crystal	symmetry	system	functional	remark	γ_surf [J m-2]
rhombohedral palladium telluride (Pd3Te8)	R-3	(02-21)-oriented surface	r2SCAN+rVV10	-	0.54
rhombohedral calcium tungsten oxide (Ca3WO6)	R3	(0001)-oriented surface	r2SCAN+rVV10	-	1.17
tetragonal hafnium zirconium carbide (Hf4ZrC4)	I4/m	(310)-oriented surface	DFT (r2SCAN)	-	2.01
cubic La3SiBr3	I4_132	(210)-oriented surface	DFT (r2SCAN)	-	0.54
monoclinic MgGa(HPO4)(PO4)·2H2O	P2_1	(10-2)-oriented surface	r2SCAN+rVV10	-	0.82
cubic Ga15BN16	Im-3m	(211)-oriented surface	DFT (r2SCAN)	perhaps lowered by a distortion	0.91
monoclinic Ca5Si2N6	C2/c	(11-2)-oriented surface	r2SCAN+rVV10	-	1.27
rhombohedral strontium lead vanadium oxide (Sr2PbV2O8)	R3m	(11-20)-oriented surface	r2SCAN+U	-	0.59
rhombohedral Zr2Mn3Ir intermetallic	R-3m	(10-17)-oriented surface	DFT (r2SCAN)	-	2.26
rhombohedral Y2Mn2Co15 intermetallic	R-3m	(10-11)-oriented surface	DFT (r2SCAN)	-	2.05
orthorhombic indium gallium nitride (InGa2N3)	Cmc2_1	(100)-oriented surface	DFT (r2SCAN)	-	1.75
rhombohedral nickel oxide (Ni5O8)	R-3m	(10-17)-oriented surface	DFT (r2SCAN)	may be polar	1.25
monoclinic Ag2CdSiTeSe3	Cm	(110)-oriented surface	r2SCAN+rVV10	-	0.46
monoclinic Hf2Ni7 intermetallic	C2/m	(26-1)-oriented surface, treated as non-magnetic	DFT (r2SCAN)	-	2.49
Ba8V7O22	C2/m	(001) surface	r2SCAN+U+rVV10	-	0.70
orthorhombic V3BO6	Pnma	(101)-oriented surface	r2SCAN+U	-	1.44
tetragonal LiYF4	-	(112)-oriented surface	DFT (r2SCAN)	-	0.63
orthorhombic yttrium titanium oxide (Y2Ti3O9)	Pnma	(001)-oriented surface	DFT (r2SCAN)	-	1.26
cubic titanium niobium nitride (Ti7NbN8)	Fm-3m	(100)-oriented surface	r2SCAN+rVV10	-	1.79
rhombohedral Zr2Zn3Ga intermetallic	R-3m	(0001)-oriented surface	DFT (r2SCAN)	-	1.59
scheelite-type KTcO4	-	(001)-oriented surface	DFT (r2SCAN)	-	0.20
LuW7S16	R3m	(001) surface	r2SCAN+rVV10	-	0.20
cubic Cr2Ru intermetallic	Fd-3m	(110)-oriented surface	DFT (r2SCAN)	-	2.75
rhombohedral Fe6Co intermetallic	R-3m	(11-23)-oriented surface	DFT (r2SCAN)	-	2.74
monoclinic Bi4As3S	Pm	(10-1)-oriented surface	r2SCAN+rVV10	-	0.40
orthorhombic CaPtZn2 intermetallic	Pnma	(011)-oriented surface	DFT (r2SCAN)	-	0.90
Ti3SiO	Cmcm	(130) surface	DFT (r2SCAN)	-	1.58
monoclinic strontium antimonide (SrSb2)	P2_1/m	(102)-oriented surface	r2SCAN+rVV10	-	0.61
orthorhombic Ti2Rh5Ga intermetallic	Pbam	(041)-oriented surface	DFT (r2SCAN)	-	2.27
Be2SnGeP4	I-4	(211) surface	DFT (r2SCAN)	may be polar	1.16
LaRu2Si2N	I4/mmm	(103) surface	DFT (r2SCAN)	-	1.82
monoclinic palladium sulfide (Pd5S2)	C2/c	(31-1)-oriented surface	RPBE	-	0.32